Compound, Symmetry, System, experiment, Functional, Remark, Result
HfZr2Ti5N4, Pmm2, "Nb substituting for Ti (site 4 of 4), 1 in 15", -, SCAN+rVV10, -, density of states within about 0.4 eV of the Fermi level 0.479 states/eV per atom
Ni4Au2Sn7, -, "(001) surface slab, about 8 Å thick (on the ordered crystal's own axes), with Pb for the outermost Sn", -, DFT-HSE06, -, calculated band gap 0.00 eV
RuSn2, "I4/mcm, tetragonal", -, -, HISS, -, density of states within about 0.4 eV of the Fermi level 0.416 states/eV per atom
MgFeF4, "C2/c, monoclinic", -, -, DFT-r2SCAN, -, shortest distance between two atoms 1.969 Å
Rb2H2Te, C2/c, "(010) surface, 11.8 Å film", -, r²SCAN+D3(BJ)-ATM+SOC, doubtful: it includes the strain energy of another functional's geometry, surface energy 0.25 J/m2
CoPd2CuO, "P4/mmm, tetragonal", -, -, DFT-PBEsol, -, calculated band gap 0.00 eV
Rb2RhCo2S4, "Fmmm, orthorhombic", "(110) slab, 7.4 Å film", -, DFT (LDA), doubtful: it includes the strain energy of another functional's geometry, surface energy 1.10 J/m2
Ca2WSeO8, "P2/c, monoclinic", -, -, HLE17, doubtful, mean electron mass 3.67 m_e
Ru3CuAl6, "C2, monoclinic", "iron substitutional on copper, 1 in 4", -, DFT-HSE06, -, density of states within about 0.4 eV of the Fermi level 0.240 states/eV per atom
MgCdSSe, "Pmc21, orthorhombic", "phosphorus substitutional on sulfur, 1 in 8", -, r²SCAN+D3(BJ), -, net spin moment of the cell 1 μB; largest spin moment on one atom 0.451 μB
La2ZnIn, "P4/mmm, tetragonal", "(110) slab, 8.0 Å film", -, vdW-DF2, -, density of states within about 0.2 eV of the Fermi level 1.109 states/eV per atom
Cs2OsCl6, Fm-3m, "neutral Os vacancy, 36-atom cell, from the pure elements", -, PET-OMat-S (machine-learned potential), -, defect formation energy 4.45 eV
germanium diselenide, "I-42d, tetragonal", "silver substitutional on germanium, 1 in 10", undoped GeSe2 (amorphous): optical gap = 2.2 eV (optical absorption), DFT-HSE06, -, calculated widest gap near the Fermi level 1.662 eV; calculated gap between filled and empty levels 0.000 eV
Sr2RhH5, "I4mm, tetragonal", -, -, DFT-HSE06, -, calculated band gap 1.13 eV
La2GeI2, R-3m, "sheet, 2 layers", -, HSE06+D3, -, cleavage energy 0.15 J/m2
LaIrRhSb2, "P4/nmm, tetragonal", "(100) slab, 4.6 Å film", -, vdW-DF-cx, -, density of states within about 0.2 eV of the Fermi level 0.351 states/eV per atom
Co3Ni5Cu2, "P3m1, trigonal", "platinum substitutional on nickel (site 2 of 5), 6.67% Pt", -, DFT-r2SCAN, -, density of states within about 0.4 eV of the Fermi level 0.902 states/eV per atom; spin polarisation near the Fermi level -69.33 %; net spin moment of the cell 26.99 μB; largest spin moment on one atom 2.075 μB
MgTi2Ir2, "P4/mbm, tetragonal", "(100) slab, 11.1 Å film", -, DFT-HSE06, doubtful: it includes the strain energy of another functional's geometry, surface energy 2.29 J/m2
CdSn5Te5S, "Cm, monoclinic", -, -, WC, doubtful: it includes the strain energy of another functional's geometry, energy of formation -0.31 eV/atom
Ni5Ge, -, "(100) surface slab, about 11 Å thick, with Pd for the outermost Ni", -, DFT (LDA), -, net moment 0.03 μB/atom
Ti2Cr2C3N, R-3m, "(11-20) surface, 5.9 Å film", -, DFT-HSE06, -, density of states within about 0.2 eV of the Fermi level 0.261 states/eV per atom
CaAg6Al6, "C2/m, monoclinic", "neutral aluminum-site vacancy (site 2 of 2), 26-atom cell", -, r²SCAN+SOC, -, density of states within about 0.4 eV of the Fermi level 0.293 states/eV per atom
CsTl2NbTe4, "I-42m, tetragonal", -, -, DFT-r2SCAN, doubtful, mean electron mass 1.03 m_e
Cu5In, "P-62m, hexagonal", "(10-10) slab, 15.9 Å film", -, r²SCAN+D3(BJ)-ATM, -, density of states within about 0.2 eV of the Fermi level 0.319 states/eV per atom
SnPd7Te8, "P2/m, monoclinic", middle pair, -, MACE-MPA-0 (machine-learned potential), -, interaction energy of the pair (negative for attraction) -0.208 eV
Na4InBr5, "I4/m, tetragonal", "(001) slab, 12.2 Å film", -, DFT-PBEsol, -, ionization energy 5.03 eV
Sc6BiSe3, P21/m, -, -, DFT-PBEsol, -, bulk modulus 70 GPa
LaIrRhSnP, "P4/nmm, tetragonal", "(100) slab, 8.2 Å film", -, DFT (LDA), doubtful: it includes the strain energy of another functional's geometry, surface energy 1.33 J/m2
MnCoPt2Ni2, "P2/m, monoclinic", "(001) slab, 6.3 Å film", -, DFT-HSE06, doubtful: it includes the strain energy of another functional's geometry, surface energy 1.25 J/m2
Ca3Ni2O6, "I4/mmm, tetragonal", -, -, BEEF-vdW, -, net moment 0.17 μB/atom
Ga3PAsSb, "P3m1, trigonal", "neutral arsenic-site vacancy (site 1 of 2), 36-atom cell, from the pure elements", -, r²SCAN+D3(BJ)-ATM, -, defect formation energy 3.67 eV
LiSrAs, "Pnma, orthorhombic", "(010) slab, 4.5 Å film", -, r²SCAN+rVV10, -, ionization energy 3.12 eV